DFT results

crystal	system	method	remark	result
one CO molecule interacting with a free-standing graphene sheet with a ring hexavacancy whose 6 edge atoms are each bonded to one H atom	-	rev-vdW-DF2 on r2SCAN+rVV10 geometries	r2SCAN+rVV10 missed its lab check on the few such cases measured; partly strain, at r2SCAN+rVV10's lattice constant	potential energy at the permeation saddle point relative to infinite gas–sheet separation 1.65 eV; activation energy for permeation from the physisorbed state 1.83 eV
one HF molecule on free-standing monolayer h-BN with a ten-atom hole (two fused rings) whose 8 rim atoms each carry one H	the relaxed defect's two sides differ, and one is called the upper	rev-vdW-DF2 on r2SCAN+rVV10 geometries	r2SCAN+rVV10 missed its lab check on the few such cases measured; partly strain, at r2SCAN+rVV10's lattice constant; only a gas that has settled in a well meets a barrier	potential energy at the permeation saddle point relative to infinite gas–sheet separation -0.24 eV
defect-free freestanding graphene with one He atom on it	-	rev-vdW-DF2 on r2SCAN+rVV10 geometries	r2SCAN+rVV10 missed its lab check on the few such cases measured; partly strain, at r2SCAN+rVV10's lattice constant	potential energy at the permeation saddle point relative to infinite gas–sheet separation 10.26 eV; activation energy for permeation from the physisorbed state 10.28 eV